Computed values

CdMnO2 (R-3m), +2.4% biaxial strain in the (0001) plane by r²SCAN (remark: doubtful) => density of states within about 0.2 eV of the Fermi level 0.060 states/eV per atom, spin polarisation near the Fermi level 87.94 %
Mn₆ZnGeC₂ (P4/mmm, No. 123) by LDA => lattice constant a 3.717 Å, lattice constant c 7.458 Å, density 7.923 g/cm³, mean distance to the nearest neighbour 2.007 Å
ordered Hf₀.₅Zr₀.₅O₂ (P-4m2, No. 115), +4.5% shear strain between [001] and [110] by PBE => energy relative to the unstrained cell 0.630 meV/atom, shear stress 0.476 GPa
ordered Si₀.₅Ge₀.₅ (R3m, No. 160), +2.4% biaxial strain in the (0001) plane, other dimensions held by PBEsol => mean distance to the nearest neighbour 2.420 Å, shortest distance from Ge to its first shell of neighbours 2.425 Å, longest distance from Ge to its first shell of neighbours 2.487 Å
Ag₃Cu₃SnSb (Pmm2, No. 25), -1% biaxial strain in the (001) plane by PET-OMAD-S (machine-learned potential) => volume 16 Å³/atom
Ba₂SrSi₆N₂O₁₂ (P3, No. 143) by r²SCAN => volume 13 Å³/atom
Mo₃S₄Se₂ (P-3m1, No. 164) by rVV10 => volume 19 Å³/atom
MgPbF₄ (Pmn2₁, No. 31) by HSE06@PBE => calculated band gap 5.8 eV